- AuCl$_2$IRb$_4$ [P2/m], oxygen at the chlorine position (O$_\text{Cl}$) (site 2 of 2), 1 of 8 replaced: HSE06 calculated widest gap near the Fermi level 2.383 eV, calculated gap between filled and empty levels 2.383 eV, net spin moment of the cell 1 μB
- HgIn$_4$P$_4$S [R3m]: HLE17 mean electron mass 0.07 m_e
- Se$_2$TaTe$_2$Zr [P-3m1]: MS2 density of states within about 0.4 eV of the Fermi level 0.388 states/eV per atom
- ordered Sr$_{0.375}$Ca$_{0.625}$ [Cmmm], hafnium at the calcium position (Hf$_\text{Ca}$) (site 2 of 3), 1 of 20 replaced: MS1 (remark: doubtful: it includes the strain energy of another functional's geometry) substitution energy 2.75 eV
- Ba3Sr [C2/m], (100) surface, 15.3 Å film: PET-MAD-S 1.6 (machine-learned potential) surface energy 0.31 J/m2
- ordered Cd$_{0.5}$Zn$_{0.5}$S$_{0.75}$Se$_{0.25}$ [R3m], (11-20) face, film thickness 10.0 Å: HISS calculated band gap 3.10 eV
- Ir$_2$Ni [I4/mmm], (001) face, film thickness 16.2 Å: vdW-DF-C09 density of states within about 0.2 eV of the Fermi level 1.487 states/eV per atom
- NaCl-type gallium telluride, (001) face, film thickness 11.6 Å: PBEsol work function 4.50 eV
- Co$_5$Sn$_7$ [I4mm], ruthenium at the cobalt position (Ru$_\text{Co}$) (9-fold site), 1 of 15 replaced: r²SCAN lattice constant a 8.251 Å, lattice constant c 6.210 Å, mean distance from the doped site to its 9 nearest neighbours 2.642 Å, change in volume per atom 1.071 %
- As$_2$SeTe$_2$, scandium at the tellurium position (Sc$_\text{Te}$) in a sheet, 1 of 24 replaced: HISS net spin moment of the cell 1 μB, largest spin moment on one atom 0.181 μB
- Y4N3 [I4/mmm], (100) surface, 12.2 Å film: HSE06 calculated band gap 0.00 eV
- CsH4AlO2F4 [C2/c], neutral H interstitial, 24-atom cell: PBEsol net spin moment of the cell 1 μB, largest spin moment on one atom 0.707 μB
- CaTe$_3$Y$_2$ [P-3m1], (11-20) face, film thickness 10.9 Å: r²SCAN density of states within about 0.2 eV of the Fermi level 0.545 states/eV per atom
- La8Sb5S3 [R-3m]: PBEsol bulk modulus 66 GPa
- ordered Sn$_{0.5}$Ge$_{0.5}$O$_2$ [Cmmm], boron at the germanium position (B$_\text{Ge}$), 1 of 8 replaced: r²SCAN+rVV10 substitution energy 2.80 eV
- La3NOS2 [C2/m], (100) surface, 7.8 Å film: PBEsol calculated band gap 1.17 eV
- Au$_3$Hf$_2$Pd [P4mm], zirconium at the hafnium position (Zr$_\text{Hf}$) (next to 9 Au and 1 Pd), 1 of 8 replaced: PBEsol substitution energy -0.01 eV
- P$_2$YZr [R-3m], neutral phosphorus self-interstitial (P$_\text{i}$), relative to the pure elements, supercell of 28 atoms: LDA (remark: doubtful: it includes the strain energy of another functional's geometry) defect formation energy 2.60 eV
- PPt$_3$Sr [C2/m], lanthanum at the strontium position (La$_\text{Sr}$), 1 of 6 replaced: SevenNet-0 (machine-learned potential) substitution energy -1.14 eV
- Nb$_4$Pt$_3$Rh [P4/mmm], (110) face, film thickness 7.9 Å: r²SCAN+SOC (remark: doubtful: it includes the strain energy of another functional's geometry) surface energy 2.60 J/m2
- IGZO [R3m], gold at the gallium position (Au$_\text{Ga}$), 1 of 4 replaced: PBEsol calculated widest gap near the Fermi level 1.121 eV, calculated gap between filled and empty levels 1.121 eV; vs lab value: undoped InGaZnO4 (R-3m): band gap = 3.5 eV (single crystal)
- AsSe$_5$Y$_6$ [C2/m], neutral arsenic-on-selenium antisite (As$_\text{Se}$) (site 2 of 3), 36-atom supercell: r²SCAN mean outward shift of the defect site's first shell of neighbours -0.058 Å, largest shift of a host atom 0.065 Å
- Ga$_6$PSb$_5$ [Pm], neutral missing antimony atom (v$_\text{Sb}$) (site 2 of 5), relative to the pure elements, supercell of 24 atoms: optB88-vdW (remark: doubtful: it includes the strain energy of another functional's geometry) defect formation energy 2.01 eV
- AgNi$_2$Sn [Ama2]: PET-OMat-S (machine-learned potential) (remark: without LO-TO splitting) top optical phonon 215 cm-1
- SnY$_4$Zn$_3$ [R-3m], cadmium at the tin position (Cd$_\text{Sn}$), with 25% cadmium: r²SCAN density of states within about 0.4 eV of the Fermi level 0.648 states/eV per atom
- TiTaN [P3m1], Zr substituting for Ti, 25% Zr: HISS density of states within about 0.4 eV of the Fermi level 0.228 states/eV per atom
- Co4Cu [R-3m], (0001) surface, 10.1 Å film: MS-B86bl work function 4.98 eV
- Ag$_6$AsO$_8$P [R3]: r²SCAN volume 14.1 Å³/atom
- W2S3Se [P2/m]: DD-r²SCANH calculated band gap 1.44 eV
- F$_6$MgZn$_2$ [P-31m]: SevenNet-0 (machine-learned potential) (remark: without LO-TO splitting) top optical phonon 450 cm-1
- ordered CdS$_{0.5}$Se$_{0.5}$ [I-42d], (110) face, film thickness 6.3 Å: r²SCAN electron affinity 3.97 eV
- MoNb$_2$W$_2$ [Fmm2], (110) face, film thickness 6.5 Å: AM05 density of states within about 0.2 eV of the Fermi level 1.031 states/eV per atom